Calculated properties

Compound	Symmetry	System	Functional	Remark	Result
h-BN	P63/mmc	interstitial Li	hybrid DFT (HSE06)	a lower state may be missing; this method missed its lab check on levels	photoluminescence linewidth at 300 K for recombination of a valence-band hole with the defect in charge state 0 0.74 eV
ZnTe	F-43m	Fe on Zn's site	hybrid DFT (HSE06)	this method missed its lab check on levels	photoluminescence linewidth at 300 K for recombination of a valence-band hole with the defect in charge state -1 0.23 eV
corundum-type Ga2O3	-	Ag_{Ga}	DD-RSH-CAM	-	photoluminescence linewidth at 300 K for recombination of a valence-band hole with the defect in charge state -1 0.64 eV
β-Si3N4	P6_3/m	Ce_{Si}	hybrid DFT (HSE06)	not checked against measurements	photoluminescence linewidth at 300 K for recombination of a valence-band hole with the defect in charge state -1 0.65 eV
4H-SiC	-	Ta_{Si}, at the 2a Wyckoff position with 4 C nearest neighbours, average distance 1.88 Å	DD-RSH-CAM	a lower state may be missing	photoluminescence linewidth at 300 K for recombination of a valence-band hole with the defect in charge state 0 0.44 eV
YAl3N4	Cm	Mn on Y's site, an ordered alloy	DD-RSH-CAM	this method missed its lab check on levels	luminescence band width at 300 K for capture of an electron by the defect with charge 0 0.65 eV
Al7ScN8	Cm	P_{Al}, atomically ordered alloy, substitution at the 2a Wyckoff site, 4 neighbouring N atoms, average site–N distance 1.91 Å	hybrid DFT (HSE06)	a charge may not be stable	photoluminescence linewidth at 300 K for recombination of a valence-band hole with the defect in charge state -1 0.76 eV
rhombohedral YOF	R-3m	H_{F}	hybrid DFT (HSE06)	a charge may not be stable; the carriers may be the host's own	photoluminescence linewidth at 300 K for recombination of a valence-band hole with the defect in charge state -1 0.71 eV
zinc-blende BP	F-43m	interstitial Cr	hybrid DFT (HSE06)	a lower state may be missing; this method missed its lab check on levels	luminescence band width at 300 K for capture of an electron by the defect with charge +1 0.20 eV
wurtzite AlN	P63mc	Cr on Al's site	hybrid DFT (HSE06)	this method missed its lab check on levels	luminescence band width at 300 K for capture of an electron by the defect with charge +1 0.71 eV
tetragonal PbTiO3	P4mm	Mo on Ti's site	hybrid DFT (HSE06)	-	luminescence band width at 300 K for capture of an electron by the defect with charge +2 0.64 eV
ferroelectric LiTaO3	R3c	W on Ta's site	hybrid DFT (HSE06)	a less sure level	photoluminescence linewidth at 300 K for recombination of a valence-band hole with the defect in charge state 0 0.74 eV
monoclinic ZrO2	P21/c	Ti on Zr's site	DD-RSH-CAM	this method missed its lab check on levels	photoluminescence linewidth at 300 K for recombination of a valence-band hole with the defect in charge state -1 0.72 eV
zinc-blende AlP	F-43m	interstitial Cr	hybrid DFT (HSE06)	a lower state may be missing; a charge may not be stable; this method missed its lab check on levels	luminescence band width at 300 K for capture of an electron by the defect with charge +2 0.29 eV
zinc-blende AlAs	-	Br on As's site	DD-RSH-CAM	a charge may not be stable	photoluminescence linewidth at 300 K for recombination of a valence-band hole with the defect in charge state +1 0.38 eV
Dy2O3	Ia-3	F_{O}	hybrid DFT (HSE06)	this method missed its lab check on levels	photoluminescence linewidth at 300 K for recombination of a valence-band hole with the defect in charge state 0 0.65 eV
zinc-blende GeSi	F-43m	Cd_{Ge}	DD-RSH-CAM	a charge may not be stable	photoluminescence linewidth at 300 K for recombination of a valence-band hole with the defect in charge state -1 0.17 eV
polar orthorhombic HfO2	Pca2_1	Pd_{Hf}	hybrid DFT (HSE06)	-	luminescence band width at 300 K for capture of an electron by the defect with charge -1 0.79 eV
rutile MgF2	-	Si_{i}	hybrid DFT (HSE06)	a lower state may be missing; this method missed its lab check on levels	photoluminescence linewidth at 300 K for recombination of a valence-band hole with the defect in charge state +1 1.04 eV
Si	-	Li_{Si}	hybrid DFT (HSE06)	-	photoluminescence linewidth at 300 K for recombination of a valence-band hole with the defect in charge state -1 0.22 eV
AlSb	-	P_{Al}	hybrid DFT (HSE06)	-	luminescence band width at 300 K for capture of an electron by the defect with charge +1 0.21 eV
rutile TiO2	P42/mnm	interstitial Na	DD-RSH-CAM	a lower state may be missing; this method missed its lab check on levels	photoluminescence linewidth at 300 K for recombination of a valence-band hole with the defect in charge state 0 0.71 eV
Al7GaN8	Cm	Be_{Al}, ordered alloy, Wyckoff position 4b, coordinated by 4 N at an average distance of 1.89 Å	hybrid DFT (HSE06)	not checked against measurements	luminescence band width at 300 K for capture of an electron by the defect with charge 0 0.70 eV
Al7BN8	Cm	C_{B}, atomically ordered alloy	DD-RSH-CAM	this method missed its lab check on levels	photoluminescence linewidth at 300 K for recombination of a valence-band hole with the defect in charge state 0 0.75 eV
ZnSe	-	Sn_{Se}	hybrid DFT (HSE06)	-	luminescence band width at 300 K for capture of an electron by the defect with charge +1 0.45 eV
ferroelectric NbLiO3	R3c	Cu_{Li}	DD-RSH-CAM	a charge may not be stable; this method missed its lab check on levels	luminescence band width at 300 K for capture of an electron by the defect with charge +2 0.79 eV
Al7InN8	Cm	Mn_{Al}, ordered alloy, Wyckoff position 4b, coordinated by 4 N at an average distance of 1.90 Å	hybrid DFT (HSE06)	this method missed its lab check on levels	luminescence band width at 300 K for capture of an electron by the defect with charge 0 0.64 eV
cristobalite-like GeSe2	I-42d	La_{Ge}	hybrid DFT (HSE06)	a charge may not be stable; not checked against measurements	luminescence band width at 300 K for capture of an electron by the defect with charge 0 0.50 eV
CuAu-ordered AlGaAs2	P-4m2	C_{Al}, atomically ordered alloy	hybrid DFT (HSE06)	a charge may not be stable; this method missed its lab check on levels	photoluminescence linewidth at 300 K for recombination of a valence-band hole with the defect in charge state 0 0.24 eV
alpha-AlF3	R-3c	interstitial Co	hybrid DFT (HSE06)	a lower state may be missing; this method missed its lab check on levels	photoluminescence linewidth at 300 K for recombination of a valence-band hole with the defect in charge state +1 0.81 eV
wurtzite CdS	P6_3mc	Cr_{i}	DD-RSH-CAM	a lower state may be missing; this method missed its lab check on levels	photoluminescence linewidth at 300 K for recombination of a valence-band hole with the defect in charge state +1 0.51 eV
cubic Y2O3	Ia-3	Nb_{Y}, at the 8a Wyckoff position with 6 O nearest neighbours, average distance 2.28 Å	hybrid DFT (HSE06)	-	photoluminescence linewidth at 300 K for recombination of a valence-band hole with the defect in charge state +1 0.71 eV